Calculated properties

HoMgPdH (P-62m)
functional: r2SCAN
formation energy from the elements: -0.57 eV atom⁻¹

Ni3Mn4ThO12 (Im-3)
functional: r²SCAN+U
formation energy from the elements: -2.01 eV atom⁻¹

Rb3As7 (P2_1)
functional: r²SCAN+rVV10
formation energy from the elements: -0.42 eV atom⁻¹

Be2B2O5 (C2/c)
functional: r2SCAN
formation energy from the elements: -2.71 eV atom⁻¹

ZrPdSb (Pnma)
functional: PBE
formation energy from the elements: -0.74 eV atom⁻¹

Ti2Pd2In (P4/mbm)
functional: r2SCAN
formation energy from the elements: -0.54 eV atom⁻¹

CsTlHfO3 (I4mm)
functional: r2SCAN
formation energy from the elements: -2.46 eV atom⁻¹

IrTaTe (F-43m)
functional: r2SCAN
formation energy from the elements: 0.16 eV atom⁻¹

SbICl2 (Pnma)
functional: r²SCAN+rVV10
formation energy from the elements: -0.83 eV atom⁻¹

RbCuAu2Te2 (Cmme)
functional: r²SCAN+rVV10
formation energy from the elements: -0.36 eV atom⁻¹

CaPd3Ti4O12 (Im-3)
functional: r2SCAN
formation energy from the elements: -2.46 eV atom⁻¹

LaNi (Fm-3m)
functional: r2SCAN
formation energy from the elements: -0.14 eV atom⁻¹
expt.: LaNi (Cmcm): formation enthalpy = -49.6 kJ/mol (298 K, high temperature calorimetry)